DFT results

a-Al2O3 (7.2 OH/nm²), reaction C4H12NSi* + H2 → C4H13NSi + H* at a full inhibitor layer of bis(dimethylamino)dimethylsilane (bound by SiMe2(NMe2)2 + H* → SiC4H12N* + C2H7N; 1.8 per nm²), 1.11 nm² cell, gas at 10 Pa
functional: transition-state theory on ωB97M-V//r²SCAN+rVV10
remark: r2SCAN+rVV10 missed its lab check on layers' densities and losses; one patch of a glass that a learned potential made; the slab has a lower form; with estimated vibrations
base-10 logarithm of the unimolecular rate constant from the adsorbed state in s⁻¹ at 250 °C: -12.4

bare Ru(0001), reaction [C4H7O]* + Ru(dmbd)(CO)3 → [C4H7O]Ru(dmbd)(CO)2* + CO (Ru(dmbd)(CO)3 = tricarbonyl(2,3-dimethylbutadiene)ruthenium) at a full inhibitor layer of butanal (bound by butanal → C4H7O* + ½ H2; 3.8 per nm²), less one molecule per cell,, 1.57 nm² cell, gas at 10 Pa
functional: transition-state theory on rev-vdW-DF2//r²SCAN+rVV10
remark: not checked against measurements; a spectator ligand has slipped on or left its metal; with estimated vibrations
base-10 logarithm of the unimolecular rate constant from the adsorbed state in s⁻¹ at 250 °C: 4.4

a-SiO2 (4.1 OH/nm²), reaction O-H* + Mo(cht)(CO)3 → O-Mo(CO)3(cht·H)* (Mo(cht)(CO)3 = tricarbonyl(cycloheptatriene)molybdenum) at a full inhibitor layer of butylphosphonic acid (bound by BuPO3H2 + OH* → PC4H10O3* + H2O; 3.4 per nm²), less one molecule per cell,, 1.45 nm² cell, gas at 10 Pa
functional: transition-state theory on optB88-vdW//r²SCAN+rVV10
remark: not checked against measurements; one patch of a glass that a learned potential made; the slab has a lower form; with estimated vibrations
base-10 logarithm of the unimolecular rate constant from the adsorbed state in s⁻¹ at 250 °C: 1.5

clean W(110) surface, reaction [C6H13S]* + Mo(CO)6 → [C6H13S]Mo(CO)5* + CO at a full inhibitor layer of hexanethiol (bound by HexSH → C6H13S* + ½ H2; 6.1 per nm²), less one molecule per cell,, 1.48 nm² cell, gas at 10 Pa
functional: transition-state theory on rev-vdW-DF2//r²SCAN+rVV10
remark: not checked against measurements; a lower path may exist; from a constrained structure, not a true saddle; the reference layer relaxed to a lower form; the top may be a constrained point on the way into the layer; with estimated vibrations
base-10 logarithm of the unimolecular rate constant from the adsorbed state in s⁻¹ at 250 °C: -22.2

amorphous Si3N4 with 4.3 NH2 and 4.3 NH per nm², reaction N-[C3H7Cl2Si]* + Hf(NMe2)4 → N-Hf(NMe2)3* + [C3H7Cl2Si]NMe2 (Hf(NMe2)4 = tetrakis(dimethylamido)hafnium) at a full inhibitor layer of trichloro(propyl)silane (bound by Si(nPr)Cl3 + H* → SiC3H7Cl2* + HCl; 2.6 per nm²), less one molecule per cell,, 1.16 nm² cell, gas at 10 Pa
functional: transition-state theory on optB88-vdW//r²SCAN+rVV10
remark: not checked against measurements; a higher saddle may lie on the way; from a constrained structure, not a true saddle; its edge-sharing tetrahedra may be unusually reactive; one patch of a glass that a learned potential made; the slab has a lower form; with estimated vibrations
base-10 logarithm of the unimolecular rate constant from the adsorbed state in s⁻¹ at 250 °C: -19.8

clean Cu(111) surface, reaction [C4H9S]* + Hf(OiPr)4 → OiPr* + [C4H9S]Hf(OiPr)3* (Hf(OiPr)4 = tetraisopropoxohafnium) at a full inhibitor layer of butanethiol (bound by BuSH → C4H9S* + ½ H2; 6.1 per nm²), 1.48 nm² cell, gas at 10 Pa
functional: transition-state theory on rev-vdW-DF2//r²SCAN+rVV10
remark: not checked against measurements; a higher saddle may lie on the way; a surface atom is drawn up, over an unknown barrier; an inhibitor lifts off the surface, over an unknown barrier; an unconfirmed saddle; with estimated vibrations
base-10 logarithm of the unimolecular rate constant from the adsorbed state in s⁻¹ at 250 °C: -13.7

amorphous HfO2 with 6.7 OH per nm², reaction O-H* + HfCp2Cl2 → O-Hf(C5H5)Cl2* + CpH (HfCp2Cl2 = dichlorobis(cyclopentadienyl)hafnium) at a full inhibitor layer of butanethiol (bound by BuSH + OH* → C4H9S* + H2O; 3.3 per nm²), less one molecule per cell,, 1.19 nm² cell, gas at 10 Pa
functional: transition-state theory on optB88-vdW//r²SCAN+rVV10
remark: not checked against measurements; from a constrained structure, not a true saddle; one patch of a glass that a learned potential made; with estimated vibrations
base-10 logarithm of the unimolecular rate constant from the adsorbed state in s⁻¹ at 250 °C: 0.0